Calculated properties

Ni segregated at the Σ9 (114)[1-10] symmetric tilt grain boundary in fcc Cu, area per solute atom of 1.08 nm²; r2SCAN (remark: only its sign was checked against measurements); Rice-Wang change in work of separation per solute atom, solute at its most stable site on either fracture surface (negative if embrittling): 0.06 eV; W_sep(segregated) − W_sep(clean), solute at the lowest-energy site on either fracture surface: 0.01 J m⁻²
Ar at the bcc Mo Σ19 (116)[1-10] symmetric tilt boundary, area per solute atom of 0.61 nm²; PBEsol (remark: only its sign in r2SCAN was checked against measurements); Rice-Wang change in work of separation per solute atom, solute at its most stable site on either fracture surface (negative if embrittling): -5.45 eV